We ran r²SCAN on orthorhombic Co6HfZn5 (space group Cmmm) and found that its states at the Fermi level per eV per atom of its element (Hf 5d) is 0.26, its states at the Fermi level per eV per atom of its element (Co 3d) is 0.83 and its states at the Fermi level per eV per atom of its element (Zn 3d) is 0.026.
We ran r²SCAN on hexagonal B4RuW (space group P-6m2) and found that its states at the Fermi level per eV per atom of its element (W 5d) is 0.70, its states at the Fermi level per eV per atom of its element (Ru 4d) is 0.73 and its states at the Fermi level per eV per atom of its element (B 2p) is 0.12.
We ran r²SCAN on monoclinic Au3Mn2Pd4 (space group C2/m) and found that its states at the Fermi level per eV per atom of its element (Mn 3d) is 0.14, its states at the Fermi level per eV per atom of its element (Pd 4d) is 0.18 and its states at the Fermi level per eV per atom of its element (Au 5d) is 0.063.
When tetragonal Co2GeNi (space group I4/mmm) is calculated with r²SCAN, the states at the Fermi level per eV per atom of its element (Co 3d) is 1.02, the states at the Fermi level per eV per atom of its element (Ni 3d) is 0.40, the states at the Fermi level per eV per atom of its element (Ge 4s) is 0.046 and the states at the Fermi level per eV per atom of its element (Ge 4p) is 0.29.
We ran r²SCAN on orthorhombic InMg2 (space group Pmmn) and found that its states at the Fermi level per eV per atom of its element (In 5s) is 0.094 and its states at the Fermi level per eV per atom of its element (In 5p) is 0.36.
When orthorhombic HfNiZr2 (space group Cmcm) is calculated with r²SCAN, the states at the Fermi level per eV per atom of its element (Hf 5d) is 1.22, the states at the Fermi level per eV per atom of its element (Zr 4d) is 0.96 and the states at the Fermi level per eV per atom of its element (Ni 3d) is 0.41.
When Ba8NSe3S3 (space group R-3m) is calculated with r2SCAN+rVV10, the states at the Fermi level per eV per atom of its element (Ba 5d) is 0.16, the states at the Fermi level per eV per atom of its element (N 2p) is 0.14, the states at the Fermi level per eV per atom of its element (Se 4p) is 0.009 and the states at the Fermi level per eV per atom of its element (S 3p) is 0.006.
We ran r²SCAN on Sc5Zr4 (space group I4/mmm) and found that its states at the Fermi level per eV per atom of its element (Sc 3d) is 1.05 and its states at the Fermi level per eV per atom of its element (Zr 4d) is 1.05.
When tetragonal Ag2HfZn3 (space group P4/mmm) is calculated with r²SCAN, the states at the Fermi level per eV per atom of its element (Hf 5d) is 1.08, the states at the Fermi level per eV per atom of its element (Ag 4d) is 0.036 and the states at the Fermi level per eV per atom of its element (Zn 3d) is 0.010.
When Mg2Pd6B (space group P4/mmm) is calculated with r²SCAN, the states at the Fermi level per eV per atom of its element (Pd 4d) is 0.17 and the states at the Fermi level per eV per atom of its element (B 2p) is 0.20.
We ran r²SCAN on tetragonal AgAuLa6 (space group I4/mmm) and found that its states at the Fermi level per eV per atom of its element (La 5d) is 0.90, its states at the Fermi level per eV per atom of its element (La 4f) is 0.10, its states at the Fermi level per eV per atom of its element (Ag 4d) is 0.050 and its states at the Fermi level per eV per atom of its element (Au 5d) is 0.085.
When tetragonal Ga2GePo (space group I-42d) is calculated with r2SCAN+rVV10, the states at the Fermi level per eV per atom of its element (Ga 4s) is 0.00, the states at the Fermi level per eV per atom of its element (Ga 4p) is 0.00, the states at the Fermi level per eV per atom of its element (Ge 4s) is 0.00, the states at the Fermi level per eV per atom of its element (Ge 4p) is 0.002 and the states at the Fermi level per eV per atom of its element (Po 6p) is 0.002.